First-principles data

silicon, C(i)–Pt(Si) pair, charge -1, spin 1/2, about Cs symmetry, nucleus: Si with 1 C at 1.81 Å and 3 Si at 2.34 to 2.42 Å, 1.81 Å from the atom with the most spin by PBEsol on HSE06 geometries (remark: another electronic state than HSE06's; the isotropic part lacks core polarization) -> isotropic ²⁹Si hyperfine coupling a 0.26 MHz, axial ²⁹Si hyperfine coupling b (A∥ = a + 2b) 0.42 MHz
amorphous phase of In-Ga-Zn-O with 4:2:3 cation stoichiometry, O atom (bonded to 2 In and 2 Ga; 2.82 Å from the defect) at an O vacancy holding one H (charge -1; as H on metal; the missing O was bonded to 3 In and 1 Zn; nearest metals In at 2.2 Å, In at 2.2 Å, Zn at 2.3 Å, In at 2.3 Å and Ga at 3.2 Å) by HSE06 on r²SCAN geometries (remark: such values missed their lab check; a learned potential made the glass; it may ionize in a larger cell; metals trap two of the electrons, and in HSE06 such forms are almost never as stable as charge +1) -> quadrupole coupling C_Q of ¹⁷O 1.63 MHz
La4Pb3 in I-43d, r2SCAN structure by PBEsol (remark: its Fermi surface is small, so slight doping could change this greatly; it has a gap, or nearly one, in some functional, so may be no metal) -> ballistic conductance per area (across the (001) plane) 0.0180 ×10¹⁵ S/m², ballistic conductance per area (across the (110) plane) 0.0164 ×10¹⁵ S/m², ballistic conductance per area (across the (111) plane) 0.0169 ×10¹⁵ S/m²
isolated neutral S–Ge atom pair, lowest of the calculated electronic states by scalar-relativistic r²SCAN -> highest occupied orbital energy (1.8 Å apart) -6.92 eV
gas-phase dissociation Zr(NMe2)(OH)⁺ → Zr(OH)⁺ + NMe2 by ωB97M-V//ωB97X-D3(BJ) (remark: not checked against measurements) -> dissociation energy at 0 K 4.23 eV
V_O with added N near the a-HfO2/a-In2O3 interface, in the amorphous In2O3, 2.4 Å away from interface 1 by HSE06 (remark: one site in one model; the glass itself may hold the carrier; includes a wider rearrangement of the stack; this method missed its lab check) -> transition level above valence band of amorphous In2O3 (+4/+2) 1.91 eV
a 5-layer stack of BN in Ab Ca Bc Cb Ba stacking, sites lettered from the bottom, anions in capitals by rev-vdW-DF2 with spin-orbit coupling (remark: not checked against measurements) -> mean electrostatic potential at layer 2's atoms minus layer 1's (from the bottom) -108.2 mV, mean electrostatic potential at layer 3's atoms minus layer 2's (from the bottom) -137.0 mV, mean electrostatic potential at layer 4's atoms minus layer 3's (from the bottom) -1.4 mV, mean electrostatic potential at layer 5's atoms minus layer 4's (from the bottom) 105.0 mV
amorphous phase of In-Ga-Zn-O with 2:1:1 cation stoichiometry, Zn atom (bonded to 4 O; 2.53 Å from the defect) at interstitial H (charge -1; as a hydroxyl; nearest metals In at 2.5 Å, Zn at 2.5 Å, In at 2.6 Å, In at 2.6 Å and Zn at 2.7 Å) by LAK on r²SCAN geometries (remark: such values missed their lab check; a learned potential made the glass; metals trap two of the electrons, and in HSE06 such forms are almost never as stable as charge +1) -> quadrupole coupling C_Q of ⁶⁷Zn 22.4 MHz
zinc oxide, F(O) center, in the q = +1 charge state by r²SCAN -> distance from F to Zn (the 3 nearest Zn) 2.17 Å, stretching force constant between F and Zn (the 3 nearest Zn) 0.8 eV/Å², distance from F to Zn (the 4th nearest Zn) 2.19 Å, stretching force constant between F and Zn (the 4th nearest Zn) 0.5 eV/Å²
oxidation of the Si–C bond in Si(OH)3-CH3 (a cluster model of a low-k organosilicate dielectric) by aqueous H2O2, with 3 extra water molecules treated explicitly, 1 mol L⁻¹ etchant, oxidation via a multistep mechanism by ωB97M-V/SMD//B3LYP-D4 (remark: this method missed its lab check; probably too high, as this functional overestimates saddles with a long O-O bond) -> Gibbs energy of the second transition state relative to the separated reactants (C-O forms, Si-C breaks and O-O breaks, 25 °C) 174.4 kJ/mol
gas-phase oxidative addition CoCp(CO) + N2H4 → Co(NH2)2Cp(CO) by PW6B95-D3(BJ)//ωB97X-D3(BJ) (remark: the same calculation in ωB97M-V missed its lab check on transition metals' reaction enthalpies) -> reaction enthalpy at 298 K -25.6 kJ/mol
cubic rocksalt (B1) AlN with magnesium and tantalum substituting 8.33% and 4.17% of the cations, respectively, fully relaxed Al42Mg4Ta2N48 supercell, one special quasi-random structure by r²SCAN+rVV10 -> effective coordination number of Al 5.9, mean bond length of Al 2.027 Å, effective coordination number of Ta 5.9, mean bond length of Ta 2.061 Å, effective coordination number of Mg 6.0, mean bond length of Mg 2.114 Å
hydrogen interstitial near the heterointerface of an amorphous HfO2 film on amorphous InGaZn4O7, 4.7 Å deep in the amorphous HfO2 measured from interface #1, number of bonds: 1 to O for charge +1 e, 3 to Hf for charge -1 e by TASK (remark: one site in one model; one charge is only metastable; the same calculation in HSE06 missed its lab check) -> transition level above valence band of amorphous InGaZn4O7 (+1/0) 6.20 eV, transition level above valence band of amorphous InGaZn4O7 (+1/-1) 3.20 eV
IGZO in #10, Sb(Ga) center, Ga and Zn ordered in rows, charge +1, spin 1/2, about Cs symmetry, nucleus: Ga with 4 O at 1.87 to 1.91 Å, 3.28 Å from the atom with the most spin by PBEsol on HSE06 geometries (remark: this charge is never the stable one; the isotropic part lacks core polarization) -> isotropic ⁶⁹Ga hyperfine coupling a 62.5 MHz, axial ⁶⁹Ga hyperfine coupling b (A∥ = a + 2b) 1.19 MHz
amorphous phase of In-Ga-Zn-O with 1:3:2 cation stoichiometry, In atom (neighbours O at 2.12, 2.13, 2.14 and 2.16 Å; nearest metal Zn at 2.77 Å; 2.59 Å from the defect) at an O vacancy holding one H (charge 0; as H on metal; the missing O was bonded to 1 In, 1 Ga and 2 Zn; nearest metals Ga at 1.6 Å, Zn at 1.9 Å, In at 2.6 Å, Zn at 2.6 Å and Zn at 3.6 Å) by r²SCAN (remark: a learned potential made the glass; it may ionize in a larger cell; this form is never the stable one in HSE06) -> net s spin on the atom (in its PAW sphere) 0.062 electrons, net p spin on the atom (in its PAW sphere) 0.047 electrons, net d spin on the atom (in its PAW sphere) 0.014 electrons
C49 zirconium disilicide, (011)-oriented single crystal, current direction [100], completely diffuse boundary scattering at the surfaces by r²SCAN + a Boltzmann size-effect model (remark: not checked against measurements; its bulk resistivity comes from a calculation that missed its lab check) -> thin-film resistivity at 295 K (5 nm thick) 42.6 μΩ cm, thin-film resistivity at 295 K (10 nm thick) 29.4 μΩ cm, thin-film resistivity at 295 K (20 nm thick) 21.9 μΩ cm
reactant complex of the gas-phase protolysis MoH2Cp2 + CH3OH → MoH(CH3O)Cp2 + H2, multiplicity = 1 by ωB97X-D3(BJ) -> Mo-H distance (bond that the reaction breaks) 1.68 Å, Mo-H Mayer bond order (bond that the reaction breaks) 0.83, H-O distance (bond that the reaction breaks) 0.97 Å, H-O Mayer bond order (bond that the reaction breaks) 0.93, Mo-O distance (bond that the reaction forms) 3.66 Å, Mo-O Mayer bond order (bond that the reaction forms) 0.00
bond scission in a free W(CO)4(PF3) molecule to form W(CO)3(PF3) and CO by r²SCAN-D4//ωB97X-D3(BJ) (remark: not checked against measurements) -> bond dissociation energy at 0 K 2.15 eV
densified amorphous SiO2, one NH3 molecule, at one cell's bottleneck, in a ring of 6 Si and 6 O atoms, centred 2.05 Å from the nearest atom of the undisturbed glass, closest contact H to O 1.70 Å by r²SCAN on r²SCAN+rVV10 geometries (remark: not checked against measurements; the glass is a bond-switching model; a lower path may be missing) -> barrier to permeation (highest point of the easiest path through the glass, relative to the free gas) 2.02 eV, barrier to diffusion (highest point of the easiest path through the glass, relative to the lowest site) 2.37 eV
bare (100) face of TiN, Cl atom (bonded to Si, and to Ti of the surface; Cl-Si 2.47 Å, Cl-surface Ti 2.43 Å; one of 3 alike) of intact adsorbed Si2Cl6, surface concentration Γ = 0.86 nm⁻² by RPBE ΔSCF on r²SCAN+rVV10 geometries (remark: its lab check passed, but had no case like this; partly dissociated, with a bond stretched by over 18%) -> core-level Cl 2p3/2 binding energy (from the Fermi level, calibrated to one measured line) 198.45 eV
rock-salt SnAs in Fm-3m, (110) top surface, current in that plane and perpendicular to [1-10], single crystal with fully diffuse surfaces by r²SCAN + a Boltzmann size-effect model (remark: not checked against measurements; its bulk resistivity comes from a calculation that missed its lab check; the phonons aren't converged) -> square-wire resistivity at 295 K (5 nm wide) 19.7 μΩ cm, square-wire resistivity at 295 K (10 nm wide) 14.6 μΩ cm, square-wire resistivity at 295 K (20 nm wide) 12.0 μΩ cm
copper dialuminide in #140, unsupported (110) film with a thickness of 0.71 nm, made, 7 atomic planes, both surfaces ending in Al 0.77 Å above the adjacent Cu plane as cut by RPBE on rescaled r²SCAN geometries (remark: this method missed its lab check on elements' work functions) -> work function 4.36 eV
titanium disilicide in #63, V_Si–O complex, most stable of the nonequivalent Si vacancy sites by r²SCAN (remark: not checked against measurements) -> log10 of the vacancies per host atom needed to trap half of the O (100 °C) -17.0, log10 of the vacancies per host atom needed to trap half of the O (400 °C) -9.8, log10 of the vacancies per host atom needed to trap half of the O (800 °C) -6.4
fluorite PtAl2(110) with one adsorbed N atom per cell, 148 Å² surface cell by PBEsol + spin-orbit coupling + Boltzmann transport (remark: the same calculation in r2SCAN missed its lab check on pure metals) -> diffuseness 1 - p of electron scattering (share of drift momentum lost, 0 if specular) 0.647, added resistivity times thickness per surface of a thick film (averaged over current directions) 9.99 μΩ cm nm, added resistivity times thickness per surface of a thick film (current along [1-10]) 9.84 μΩ cm nm, added resistivity times thickness per surface of a thick film (current along [001]) 10.14 μΩ cm nm, diffuse-scattering cross-section per defect 45.0 Å², rise in resistivity times thickness over the clean surface's, scaled to one defect per nm² 6.95 μΩ cm nm